Computed values

Calculations on a vacant Si site in zinc-blende SiGe (an ordered alloy, charge -2, spin 1, about C3v symmetry, nucleus: Si with 4 Ge at 2.40 to 2.44 Å, 4.45 Å from the atom with the most spin, mean of 3 alike) with r2SCAN on HSE06 geometries (remark: the ground state is unsure) yield a net spin within the atom's Voronoi cell of 0.017 electrons.
With optB88-vdW//rev-vdW-DF2, we obtain for CH2OH adsorbed on Ru(0001) precovered with 1.3 (EtCp) per nm² (1.59 nm² cell) (remark: the same calculation in rev-vdW-DF2 missed its lab check on clean surfaces; the clean surface's cell may differ in width) a change in adsorbate binding energy from the clean surface (positive = weakened, negative = strengthened) of 0.07 eV.
Calculations on a vacancy on the O sublattice at the 180° ferroelectric domain wall on (010) in polar orthorhombic (Pca2₁) HfO2 (Pbca-like wall, tetragonal distortion reversed, polar layers in registry, charge state +2, defect at (0.25, 0.75, 0.25) in the nonpolar parent cell, 3-fold coordinated O site, one defect per 106 Å² of wall area) with LDA on r2SCAN+rVV10 geometries (remark: not checked against measurements; uncorrected for its images' field, which can attract the wall) yield a binding energy of the defect to the domain wall, positive for attraction of -0.002 eV and an absolute value of the defect energy difference between the two domains of 0.000 eV.
Calculations on the reaction O-H* + Ru(PhEt)(Et-chd) → O-Ru(PhEt)(Et-chd·H)* (Ru(PhEt)(Et-chd) = (1-ethyl-1,4-cyclohexadiene)(ethylbenzene)ruthenium) at a full inhibitor layer of trimethoxy(propyl)silane (bound by Si(nPr)(OMe)3 + H* → SiC5H13O2* + CH4O; 2.8 per nm²), less one molecule per cell, on amorphous SiO2 with 4.1 OH/nm² (1.45 nm² supercell, gas pressure 10 Pa) with transition-state theory on rev-vdW-DF2//r2SCAN+rVV10 (remark: not checked against measurements; from a constrained structure, not a true saddle; one patch of a glass that a learned potential made; the slab has a lower form; with estimated vibrations) yield an Arrhenius activation energy of the reaction from the adsorbed state at 250 °C of 2.35 eV, a log10 of the rate constant from the adsorbed state in s⁻¹ at 250 °C of -9.6, a log10 of the rate constant of the reverse reaction in s⁻¹ at 250 °C of 2.6 and a log10(forward TOF / s⁻¹) at 250 °C, without the back reaction of -17.1.
Calculations on Pca2₁ Hf0.5Zr0.5O2 with 6.25% La on cation sites and 3.12% F on anion sites (stress-free, one SQS (Hf15Zr15La2O62F2), homogeneous switching, polar layers become spacers and spacers become polar) with r2SCAN (remark: not checked against measurements; another path to the same state is lower) yield a transition-state energy for polarization switching, relative to the initial polar state of 61.3 meV per formula unit.
Calculations on an O atom (bonded to 3 Ga; 3.16 Å from the defect) (the lower in shift of 2 such) at interstitial H (charge +1; as a hydroxyl; nearest metals Ga at 2.5 Å, Ga at 2.5 Å, Zn at 2.6 Å, Zn at 2.9 Å and Ga at 3.1 Å) in amorphous Ga-Zn oxide (Ga:Zn = 5:1) with r2SCAN (remark: not checked against measurements; a learned potential made the glass; without the cell's charged background, about 0.2 eV higher per unit of positive charge; with the core hole its sign may differ) yield a ΔE_B(O 1s, initial state) with respect to the pristine-film O average of -0.34 eV and an initial-state chemical shift of the O 1s XPS binding energy from the same atom's defect-free value of 0.17 eV.
With r2SCAN+rVV10, we obtain for polar orthorhombic ZrO2 (space group Pca2_1) with 3.12% of the cations replaced by La and 3.12% by Ta (0 GPa, Zr30LaTaO64 quasirandom supercell, single configuration, single domain, 1-axis on the long axis, 3-axis on the polarization vector as defined from cubic fluorite) (remark: not checked against measurements) an e33 piezoelectric coefficient of -1.82 C/m2, an e31 piezoelectric coefficient of -1.93 C/m2, an e32 piezoelectric coefficient of -1.91 C/m2, an e15 piezoelectric coefficient of -0.27 C/m2 and an e24 piezoelectric coefficient of 0.77 C/m2.
With r2SCAN, we obtain for an O atom (bonded to 1 In and 2 Ga; to 1 In and 3 Ga without the defect; 1.79 Å from the defect) at an O vacancy (charge +2; the missing O was bonded to 2 In and 1 Ga; nearest metals Ga at 2.4 Å, In at 2.6 Å, Ga at 3.2 Å, In at 3.3 Å and Zn at 3.4 Å) in amorphous In-Ga-Zn oxide (In:Ga:Zn = 3:1:2) (remark: not checked against measurements; a learned potential made the glass; without the cell's charged background, about 0.2 eV higher per unit of positive charge; with the core hole its sign may differ) a ΔE_B(O 1s, initial state) with respect to the pristine-film O average of -0.02 eV and an initial-state chemical shift of the O 1s XPS binding energy from the same atom's defect-free value of 0.32 eV.
With r2SCAN+rVV10, we obtain for a free-standing Hf0.5Zr0.5O2 slab (parent phase: polar orthorhombic Pca21, orientation: (101), cation layers: 8) (polar axis c, Hf and Zr in alternate planes, at -1.5% biaxial strain, with 1 × (OH⁻ added on the positive face and H⁺ added on the negative face) per 36 Å² cell) (remark: not checked against measurements) a polar displacement at the film center normalized to the bulk value (along the bulk polar direction) of 112 %, a magnitude of the in-plane cation off-centering relative to the anions at the slab center of 0.239 Å and a cation off-centring towards the positive face, measured relative to the anions at the film centre of 0.236 Å.
With LAK on r2SCAN geometries, we obtain for an O atom (bonded to 2 In and 1 Ga; 3.68 Å from the defect) at an O vacancy holding two H (charge 0; as two H on metals; the missing O was bonded to 2 In and 1 Ga; nearest metals Ga at 1.9 Å, In at 2.1 Å, In at 2.2 Å, Ga at 3.6 Å and In at 3.7 Å) in amorphous indium-gallium oxide (1:1 In:Ga) (remark: such values missed their lab check; a learned potential made the glass) a ¹⁷O quadrupolar coupling constant C_Q of 6.03 MHz.
With r2SCAN, we obtain for an In atom (bonded to 6 O; 3.91 Å from the defect) at an O vacancy holding one H (charge -1; as H on metal; the missing O was bonded to 2 In, 1 Ga and 1 Zn; nearest metals Ga at 1.8 Å, Zn at 1.9 Å, In at 2.3 Å, In at 3.5 Å and In at 3.6 Å) in amorphous InGaZnO4 (cooled at 270 K/ps) (remark: not checked against measurements; a learned potential made the glass; metals trap two of the electrons, and in HSE06 such forms are almost never as stable as charge +1; includes a lasting rearrangement of the glass; without the cell's charged background, about 0.2 eV higher per unit of positive charge; with the core hole its sign may differ) a ΔE_B(In 1s, initial state) with respect to the pristine-film In average of 0.10 eV and an initial-state chemical shift of the In 1s XPS binding energy from the same atom's defect-free value of 0.04 eV.
Calculations on CH4(ads) → CH3(ads) + H(ads) on Si-terminated IrSi(011) (axes b < a < c) with harmonic transition-state theory on rev-vdW-DF2 (remark: this method missed its lab check on barriers) yield a log10(k_1/s⁻¹), forward step, T = 200 °C of 0.2, a log10(k_1/s⁻¹), forward step, T = 300 °C of 1.9, a log10(k_1/s⁻¹), forward step, T = 400 °C of 3.1, a common logarithm of the rate constant of the back reaction in s⁻¹ per site, at 300 °C and unit coverages of -0.2 and a log₁₀ of the surface reaction probability per collision from the gas phase at 300 °C of -9.4.